Simulation summary

C54 TiSi2 with As substituted on Si sites at the (113) twin boundary, substituting on the most compressed Si site, one solute atom per 0.72 nm², with a the shortest axis and c the longest by r²SCAN (remark: not checked against measurements) → segregation energy from a substitutional site in bulk TiSi2 (negative if bound) 0.09 eV
substitution of Si by S at the coherent interface formed by C54 TiSi2(001) and the O-terminated (0001) surface of α-quartz SiO2, substituting on the most compressed Si site, one solute atom per 0.59 nm², matched at 1:1 surface cells, rotated by 0.1°, SiO2 strained by -2.9% and -3.4%, with a the shortest axis and c the longest by r²SCAN (remark: not checked against measurements; an idealized interface, with no sites tried inside the SiO2; the solute relaxes over 1 Å off that site) → segregation energy from a substitutional site in bulk TiSi2 (negative if bound) -0.32 eV
Ti substituting for Si at the coincidence interface of C54 TiSi2(001) with Ti-terminated TiN(111), substituting for Si 1.3 Å from the interface plane, one antisite atom per 1.38 nm², matched at 7:19 surface cells, rotated by 4.2°, TiN strained by -3.1% and -3.6%, with a the shortest axis and c the longest by r²SCAN (remark: not checked against measurements; an idealized interface, with no sites tried inside the TiN; a lower, rearranged form isn't counted; may not be fully relaxed; the host has moments that may be an artifact; the interface was relaxed in a higher electronic state; the antisite atom relaxes over 1 Å off that site) → segregation energy from a substitutional site in bulk TiSi2 (negative if bound) -0.54 eV